First-principles data

At the r2SCAN+rVV10 level, the etch step (*O)SiF(CH3)2 + HF(g) + H2O(g) → *OH + H2O(g) + SiF2(CH3)2(g) (HF breaking the last Si-O back bond, with H2O as the proton's relay) on α-cristobalite SiO₂(101) surface with 4.9 single silanols/nm² (1.63 nm² slab model) (remark: not checked against measurements) shows a pre-reaction coadsorption energy of the two molecules (negative values indicate binding) of -1.41 eV, an overall reaction energy (isolated reactants to isolated products) of -0.06 eV, a ΔE (separated reactants → adsorbed products) of -1.32 eV and a combined desorption energy of the two volatile products of 1.25 eV. At the HISS + transition-state theory with a kT/h prefactor level, a Si dangling bond back-bonded to three N atoms near the interface of Si₃N₄ on the polar faces of Al₀.₂₅Ga₀.₇₅N (1.0 Å into the amorphous Si3N4 from interface 2, the N face, (000-1), of Al0.25Ga0.75N against Si3N4, total charge 0, reaction: Si-H + NH3 → Si-NH2 + H2) (remark: one path at one site in one model; not checked against measurements) shows a log10(k_f/s⁻¹) with zero-point energy correction at 125 °C of -13.4, a log10(k_f/s⁻¹) with zero-point energy correction at 400 °C of -2.4, a log10(k_rev/s⁻¹) with zero-point energy correction at 125 °C of -3.9 and a log10(k_rev/s⁻¹) with zero-point energy correction at 400 °C of 3.2.